r²SCAN predicts that VRh (Cmmm) (+1.5% biaxial strain in the (100) plane) has a lowest q = 0 optical phonon frequency ν_opt (minus sign if imaginary) of 137.1 cm-1.
GGA-PBEsol gives TlAgCd2F4Cl2 (No. 107) (at 1 GPa) a lowest q = 0 optical phonon frequency ν_opt (minus sign if imaginary) of -85.95 cm-1.
r2SCAN+D4 predicts that Ba4SrO5 (I4/m) has a lowest q = 0 optical phonon frequency ν_opt (minus sign if imaginary) of 75.90 cm-1, an ε_∞ (isotropic average) of 3.836, a zero-frequency electronic refractive index (directional average) of 1.959 and a birefringence (n_e − n_o) of 0.004.
r²SCAN gives SrAuSi (No. 194) a lowest q = 0 optical phonon frequency ν_opt (minus sign if imaginary) of 53.26 cm-1.
PET-OMat-S (machine-learned potential) predicts that SnGeSi2O8 (No. 71) has a lowest q = 0 optical phonon frequency ν_opt (minus sign if imaginary) of 120.6 cm-1, a Tr(κ_L)/3 at 300 K of 17.05 W/m-K and a mean phonon thermal conductivity κ_ph at 300 K, excluding phonon-isotope scattering of 17.60 W/m-K.
GGA-PBEsol predicts that HfO2 (Pmn21) has a lowest q = 0 optical phonon frequency ν_opt (minus sign if imaginary) of 116.2 cm-1, an ε_∞ (isotropic average) of 5.112 and a zero-frequency electronic refractive index (directional average) of 2.261. In the lab, HfO2 (phase not stated) shows an electronic permittivity of 4 (from refractive index squared) and a refractive index of 1.95 (infrared).
MACE-MPA-0 (machine-learned potential) gives NaCuC2 (No. 123) a lowest q = 0 optical phonon frequency ν_opt (minus sign if imaginary) of 116.4 cm-1.
SevenNet-l3i5 (machine-learned potential) gives InGa3P2Sb2 (No. 6) (-3% uniaxial strain along [100]) a lowest q = 0 optical phonon frequency ν_opt (minus sign if imaginary) of 37.87 cm-1.